DFT results

- O diffusion along the Σ9 (111)/(-1-15)[1-10] asymmetric tilt grain boundary in fcc Cu: DFT-PBEsol (remark: the same calculation in r2SCAN missed its lab check) barrier to interstitial diffusion of O along [1-10] 0.20 eV, barrier to interstitial diffusion of O along [11-2] 1.53 eV